Simulation summary

When a TiC(001)/P4mm-KNbO3(001)/TiC(001) capacitor under short-circuit boundary conditions (17 cation planes thick, ending in NbO2, rock-salt TiC strained to fit the film, abrupt single-domain model) is calculated with r2SCAN+rVV10 (remark: not checked against measurements; the electrode is strained by up to 8.1%; carriers spilled into the film in r2SCAN+rVV10, so barriers and fields reflect a pinned band edge, not the interface), the thickness-direction zero-field polarization of the structure midway through the film is 30.3 μC/cm².
When a zero-bias junction of w-AlN(0001) with Ti-terminated TiN(111) on both sides (film: 16 cation layers, single domain, electrodes: cubic (B1) TiN strained to film, interfaces: abrupt) is calculated with r2SCAN+rVV10 (remark: not checked against measurements), the zero-field Pz of the mid-film structure (layered hexagonal reference) is 135.6 μC/cm², the strain normal to the interface at the film's mid-thickness, taking bulk with the same in-plane lattice as zero is 0.0 % and the average out-of-plane polar cation–anion displacement in the bulk is 0.59 angstrom.
We ran r2SCAN+rVV10 on wurtzite Al0.67Sc0.33N(0001) sandwiched between short-circuited B-terminated ZrB2(0001) electrodes (8-cation-layer monodomain film, minority cations ordered in zigzag chains, sharp interfaces, AlB2-structure ZrB2 electrodes strained to the film lattice) (remark: not checked against measurements) and found that its zero-field Pz of the mid-film structure (layered hexagonal reference) is 113.5 μC/cm², its D (mid-film) is 116.6 μC/cm², its strain normal to the interface at the film's mid-thickness, taking bulk with the same in-plane lattice as zero is 0.8 % and its average out-of-plane polar cation–anion displacement in the bulk is 0.50 angstrom.
When a shorted capacitor of wurtzite Al0.75Sc0.25N (0001) between Ni(111) electrodes (8 cation planes thick, ordered alloy with zigzag chains of the rarer cation, fcc Ni strained to fit the film, abrupt single-domain model) is calculated with r2SCAN+rVV10 (remark: not checked against measurements), the zero-field Pz of the mid-film structure (layered hexagonal reference) is 118.4 μC/cm², the D (mid-film) is 119.1 μC/cm², the strain normal to the interface at the film's mid-thickness, taking bulk with the same in-plane lattice as zero is 0.2 % and the average out-of-plane polar cation–anion displacement in the bulk is 0.55 angstrom.
We ran r2SCAN+rVV10 on a polar Pca2_1 Hf0.5Zr0.5O2(001) slab between the (110) faces of two molybdenum electrodes shorted together (8 cation planes thick, ordered alloy, bcc Mo strained to fit the film, abrupt single-domain model, polarization counted from cubic fluorite, with 1 O added for each outermost cation at its top interface, polarized toward the top interface) (remark: not checked against measurements) and found that its Pz(mid-film structure) − Pz(cubic fluorite) at zero field is 54.1 μC/cm², its D (mid-film) is 54.1 μC/cm², its strain normal to the interface at the film's mid-thickness, taking bulk with the same in-plane lattice as zero is 0.0 % and its average out-of-plane polar cation–anion displacement in the bulk is 0.29 angstrom.
We ran r2SCAN+rVV10 on a shorted capacitor of polar (Pca21) ZrO2 (001) between Ta-ended TaC(111) electrodes (8 cation planes thick, rock-salt TaC strained to fit the film, abrupt single-domain model, polarization counted from cubic fluorite) (remark: not checked against measurements) and found that its Pz(mid-film structure) − Pz(cubic fluorite) at zero field is 61.3 μC/cm², its D (mid-film) is 62.8 μC/cm², its strain normal to the interface at the film's mid-thickness, taking bulk with the same in-plane lattice as zero is -0.4 % and its average out-of-plane polar cation–anion displacement in the bulk is 0.29 angstrom.
When a shorted KNbO3-based FeCAP (P4mm phase, (001) orientation) with Ir(001) electrodes (17 cation planes thick, ending in KO, fcc Ir strained to fit the film, abrupt single-domain model) is calculated with r2SCAN+rVV10 (remark: not checked against measurements; carriers spilled into the film in r2SCAN+rVV10, so barriers and fields reflect a pinned band edge, not the interface), the thickness-direction zero-field polarization of the structure midway through the film is 32.3 μC/cm² and the D (mid-film) is 31.5 μC/cm².
We ran r2SCAN+rVV10 on a shorted PbTiO3-based FeCAP (P4mm phase, (001) orientation) with Pt(001) electrodes (9 cation planes thick, ending in PbO, fcc Pt strained to fit the film, abrupt single-domain model) (remark: not checked against measurements; the film is so thin that its interfaces distort its middle) and found that its thickness-direction zero-field polarization of the structure midway through the film is 85.5 μC/cm², its D (mid-film) is 84.5 μC/cm² and its strain normal to the interface at the film's mid-thickness, taking bulk with the same in-plane lattice as zero is -0.8 %.
When a short-circuited SrRuO3/BaTiO3/SrRuO3 (001) capacitor with a tetragonal P4mm film and RuO2-terminated electrodes (9 cation planes thick, ending in BaO, cubic perovskite SrRuO3 strained to fit the film, abrupt single-domain model, polarity named as it started) is calculated with r2SCAN+rVV10 (remark: not checked against measurements; the film is so thin that its interfaces distort its middle; the film lost most of its polarization as it relaxed), the thickness-direction zero-field polarization of the structure midway through the film is 1.9 μC/cm², the D (mid-film) is 1.7 μC/cm² and the strain normal to the interface at the film's mid-thickness, taking bulk with the same in-plane lattice as zero is -1.7 %.
When a thin-film AlN(0001) capacitor (wurtzite phase, NbO2-terminated SrNbO3(001) electrodes, short-circuited) (ferroelectric thickness 8 cation layers, mismatch strain applied to the cubic perovskite SrNbO3, abrupt junctions, one domain) is calculated with r2SCAN+rVV10 (remark: not checked against measurements; the electrode is strained by up to 5.7%; an electrode reconstructed), the zero-field Pz of the mid-film structure (layered hexagonal reference) is 133.9 μC/cm², the D (mid-film) is 132.9 μC/cm² and the strain normal to the interface at the film's mid-thickness, taking bulk with the same in-plane lattice as zero is -0.1 %.
We ran r2SCAN+rVV10 on a polar Pca2_1 Hf0.5Zr0.5O2(111) slab between the (0001) faces of two ruthenium electrodes shorted together (6 cation monolayers, chemically ordered, hcp Ru epitaxially strained to the film, sharp interfaces, monodomain, P referenced to Fm-3m fluorite, 1/4 ML O added at the top interface (1 ML = one per outermost cation), P pointing down) (remark: not checked against measurements) and found that its Pz(mid-film structure) − Pz(cubic fluorite) at zero field is 34.1 μC/cm², its D (mid-film) is 34.5 μC/cm², its strain normal to the interface at the film's mid-thickness, taking bulk with the same in-plane lattice as zero is 0.0 % and its average out-of-plane polar cation–anion displacement in the bulk is 0.17 angstrom.
When a short-circuited TiN(111)/ZrO2(001)/TiN(111) capacitor with a polar Pca2_1 film and Ti-terminated electrodes (single-domain slab with 8 cation planes, rock-salt-structured TiN strained to match it, abrupt contacts, P = 0 for cubic fluorite) is calculated with r2SCAN+rVV10 (remark: not checked against measurements; a band edge is near the Fermi level in r2SCAN+rVV10, so carriers may spill into the film), the Pz(mid-film structure) − Pz(cubic fluorite) at zero field is 46.1 μC/cm² and the D (mid-film) is 44.4 μC/cm².